DFT results

r2SCAN+rVV10 gives C<sub>12</sub>H<sub>11</sub>Fe<sub>2</sub>NO<sub>8</sub>S<sub>2</sub> [P-1] an electrons per atom (filled shells, C 2p) of 2.4, a band centre from the valence band top (filled shells, C 2p) of -6.19 eV, an electrons per atom (filled shells, O 2p) of 4.4, a band centre from the valence band top (filled shells, O 2p) of -6.28 eV, an electrons per atom (filled shells, S 3p) of 4.2 and a band centre from the valence band top (filled shells, S 3p) of -3.15 eV.

DFT (r2SCAN) predicts that the sodium zinc oxide Na<sub>6</sub>ZnO<sub>4</sub> [P6<sub>3</sub>mc] has an electrons per atom (filled shells, Zn 3d) of 10, a band centre from the valence band top (filled shells, Zn 3d) of -4.57 eV, an electrons per atom (filled shells, O 2p) of 5.4 and a band centre from the valence band top (filled shells, O 2p) of -1.16 eV.

r2SCAN+U predicts that BaEr2CoO5 [Pnma] has an electrons per atom (filled shells, Ba 5p) of 5.8, a band centre from the valence band top (filled shells, Ba 5p) of -11.56 eV, an electrons per atom (filled shells, Er 5d) of 1.3, a band centre from the valence band top (filled shells, Er 5d) of -3.22 eV, an electrons per atom (filled shells, Co 3d) of 7.2 and a band centre from the valence band top (filled shells, Co 3d) of -2.92 eV.

r2SCAN+rVV10 predicts that CsKGeTe<sub>3</sub> [P-1] has an electrons per atom (filled shells, Cs 5p) of 6.0, a band centre from the valence band top (filled shells, Cs 5p) of -8.10 eV, an electrons per atom (filled shells, K 3p) of 6.0, a band centre from the valence band top (filled shells, K 3p) of -13.67 eV, an electrons per atom (filled shells, Ge 4s) of 1.4 and a band centre from the valence band top (filled shells, Ge 4s) of -8.96 eV.